DFT results

Within r2SCAN, cubic Sc2IrPd (space group Fm-3m, cubic) is found to have a CIELAB lightness L* of 77, an a* (CIELAB colour) of 7, a b* of 24 and a chroma C* of 25.
Within r2SCAN, Hf4C2SbAs (space group P-6m2) is found to have an EFG tensor eigenvalue V_zz for C of 0.10 ×10²¹ V/m², an EFG asymmetry (C) of 0.00, an EFG tensor eigenvalue V_zz for Sb of -19.0 ×10²¹ V/m², an EFG asymmetry (Sb) of 0.00, a Sb quadrupolar coupling constant C_Q (absolute value) of 250 MHz and a position of the highest-frequency peak in the antimony NQR spectrum of 75.0 MHz.